A surface Si atom (bonded to 3 N, and to O of the adsorbate; 1.2 Å below the adsorbate-free surface's top heavy atom) beside reacted Hf(OMe)4 (turned into C4H12FHfO4 (with F from the slab, on Si)) on β-Si3N4(0001) with 6.0 F and 6.0 NH per nm² (adsorbate coverage of 0.67 per nm²) was studied in r2SCAN on r2SCAN+rVV10 geometries (remark: other products may be lower), where its Q_Bader of Si (ground state) equals 3.12 e and its Bader charge of Si with the core hole (hole charge included) equals 3.16 e.

Within r2SCAN on r2SCAN+rVV10 geometries, a surface Si atom (bonded to 3 Co, and to Cl and Mo of the adsorbate; 0.3 Å above the adsorbate-free surface's top heavy atom) beside reacted MoCl5 (split into Cl3Mo (on Co and Si), Cl (on Co and Si) and Cl (on Si)) on bare CoSi2(111), ending in a Si-Co-Si trilayer (coverage 0.91 per nm²) (remark: other products may be lower) is found to have a Q_Bader of Si (ground state) of 0.74 e and a Bader charge of Si with the core hole (hole charge included) of -0.03 e.

an excess Si atom in non-crystalline Ta75Si25 (initially placed in the largest voids and relaxed, averaged over sites) was studied in r2SCAN (remark: a learned potential made the glass), where its Si Bader charge at the local minimum equals -0.99 e, its volume of the Bader basin of Si at its resting site equals 15.4 Å³, its local magnetic moment of Si in the relaxed position equals 0.0 μ_B and its equilibrium distance between Si and the closest atom equals 2.36 Å.

A surface Si atom (bonded to 3 Si, and to Cl of the adsorbate; 0.3 Å below the adsorbate-free surface's top heavy atom) beside reacted SiHCl3 (split into Cl2HSi (on Si) and Cl (on Si)) on pristine p(2×2)-reconstructed Si(100) with buckled dimers (adsorbate coverage of 0.85 per nm²) was studied in r2SCAN on r2SCAN+rVV10 geometries (remark: other products may be lower), where its Q_Bader of Si (ground state) equals 0.56 e and its Bader charge of Si with the core hole (hole charge included) equals -0.51 e.

Within r2SCAN on r2SCAN+rVV10 geometries, a Si atom (bonded to 3 Cl and Si, and to O of the surface) of intact adsorbed Si2Cl6 on bare amorphous InGaZnO4 (coverage 0.86 per nm²) (remark: one small patch, and a learned potential made the glass; at best metastable, as a reacted form is lower) is found to have a Q_Bader of Si (ground state) of 2.77 e, a Bader charge of Si with the core hole (hole charge included) of 1.96 e and a change in adsorbate Bader electron population from the ground state to the core-hole state (overestimates electron transfer) of 0.27.

Within r2SCAN on r2SCAN+rVV10 geometries, a surface Si atom (bonded to 4 Ni and Si, and to C of the adsorbate; 0.1 Å above the adsorbate-free surface's top heavy atom) beside intact adsorbed Pt(MeCp)Me3 on clean NiSi(010) (Pnma setting, b the shortest axis) (adsorbate coverage of 0.89 per nm²) (remark: the thin slab distorts; the surface is metastable, as it has a lower form; partly dissociated, with a bond stretched by over 18%; at best metastable, as a reacted form is lower) is found to have a Q_Bader of Si (ground state) of 0.83 e and a Bader charge of Si with the core hole (hole charge included) of -0.07 e.

A Si atom (bonded to 3 H and N; one of 2 alike) of intact adsorbed trisilylamine on bare (001) surface of C54-TiSi2 (adsorbate coverage of 0.64 per nm²) was studied in r2SCAN on r2SCAN+rVV10 geometries (remark: the thin slab distorts; the surface is metastable, as it has a lower form; at best metastable, as a reacted form is lower; a bond of the surface opens), where its Q_Bader of Si (ground state) equals 2.72 e, its Bader charge of Si with the core hole (hole charge included) equals 1.93 e and its change in adsorbate Bader electron population from the ground state to the core-hole state (overestimates electron transfer) equals 0.61.

A Si atom (in a molecule with no bond to the surface; bonded to H and 3 N) of intact adsorbed SiH(NMe2)3 on (101) surface of α-cristobalite SiO2 with a single-silanol density of 4.9 nm⁻² (adsorbate coverage of 0.61 per nm²) was studied in r2SCAN on r2SCAN+rVV10 geometries, where its Q_Bader of Si (ground state) equals 2.96 e, its Bader charge of Si with the core hole (hole charge included) equals 2.73 e and its change in adsorbate Bader electron population from the ground state to the core-hole state (overestimates electron transfer) equals 0.07.

Si diffusing by the vacancy mechanism in nickel monoaluminide (No. 221) (on the Al sublattice, in a pair with one Al vacancy) was studied in r2SCAN, where its silicon Bader net charge in the minimum-energy state equals 0.24 e, its magnetic moment of Si in the lowest-energy state equals 0.0 μ_B, its ΔV_rel (ground state) equals -8.6 Å³, its shortest Si–Ni interatomic distance in the most stable configuration equals 2.36 Å and its shortest Si–Al interatomic distance in the most stable configuration equals 2.89 Å.

Within r2SCAN, Si diffusing by the vacancy mechanism in tantalum (No. 229) (on the Ta sublattice, in a pair with one Ta vacancy) is found to have a q_Bader(Si) at the transition state of -1.15 e, a μ(Si) at the transition state of 0.0 μ_B, a transition-state relaxation volume of -12.8 Å³ and a shortest Si–Ta separation in the transition-state geometry of 2.77 Å.

A Si atom (in ClH2Si; bonded to 2 H and Cl, and to O of the surface) of reacted SiH2Cl2 (split into ClH2Si (on O and Zr) and Cl (on Zr)) on clean (-111)-oriented monoclinic ZrO2 surface (adsorbate coverage of 0.75 per nm²) was studied in r2SCAN on r2SCAN+rVV10 geometries (remark: other products may be lower), where its Q_Bader of Si (ground state) equals 2.83 e, its Bader charge of Si with the core hole (hole charge included) equals 2.28 e and its change in adsorbate Bader electron population from the ground state to the core-hole state (overestimates electron transfer) equals 0.32.

Within r2SCAN, a Si substitutional on Nb in diniobium nitride (No. 162) is found to have a QTAIM atomic charge q(Si) of -0.04 e, an atomic magnetic moment of silicon of 0.0 μ_B, a defect relaxation volume of -1.1 Å³ and a closest Si-N contact of 1.95 Å.

Within r2SCAN, the vacancy–O complex (v_N–O_N) in sinoite (disilicon dinitride oxide) (charge -2, atom: Si with 2 O at 1.64 to 1.73 Å, 1 N at 1.93 Å and 2 Si at 2.29 to 2.36 Å, 1.6 Å from the defect) (remark: the vacancy's electrons may be shared out unevenly) is found to have a QTAIM atomic charge of Si in the ground state of 2.65 e and a Si Bader charge variation ΔQ with respect to the perfect lattice of -0.48 e.

A Si atom (in SiH; bonded to H, and to 3 O of the surface) of reacted SiH2I2 (split into SiH (on O), H (on Al) and 2 × I (on Al)) on bare α-Al2O3 (0001) substrate (adsorbate coverage of 0.73 per nm²) was studied in r2SCAN on r2SCAN+rVV10 geometries (remark: other products may be lower), where its Q_Bader of Si (ground state) equals 3.06 e, its Bader charge of Si with the core hole (hole charge included) equals 2.90 e and its change in adsorbate Bader electron population from the ground state to the core-hole state (overestimates electron transfer) equals 0.52.

A Si atom (in C2H6NSi; bonded to N, and to 3 Ru of the surface) of reacted SiH3(NMe2) (split into C2H7NSi (on Ru) and 2 × H (on Ru)) on Ru(0001) surface with a 1/4 ML p(2×2) oxygen adlayer in hcp hollow sites (adsorbate coverage of 0.99 per nm²) was studied in r2SCAN on r2SCAN+rVV10 geometries (remark: other products may be lower), where its Q_Bader of Si (ground state) equals 1.84 e, its Bader charge of Si with the core hole (hole charge included) equals 0.95 e and its change in adsorbate Bader electron population from the ground state to the core-hole state (overestimates electron transfer) equals 1.73.

Within r2SCAN on r2SCAN+rVV10 geometries, a Si atom (bonded to 3 H and N; Si-N 1.73 Å; one of 2 alike) of intact adsorbed trisilylamine on p(2×1)-O/Mo(110) (0.5 ML, threefold hollow) (adsorbate coverage of 0.89 per nm²) (remark: at best metastable, as a reacted form is lower) is found to have a Q_Bader of Si (ground state) of 2.72 e, a Bader charge of Si with the core hole (hole charge included) of 1.85 e, a change in adsorbate Bader electron population from the ground state to the core-hole state (overestimates electron transfer) of 0.54 and a full span of initial-state Si 2p3/2 XPS shifts within the set of like atoms (highest − lowest) of 0.12 eV.